First-principles data

MACE-MPA-0 (machine-learned potential) run on Ni₂PAs in No. 38 finished: total energy with respect to the Amm2 configuration with 39% unlike-atom pairs = 11.75 meV/atom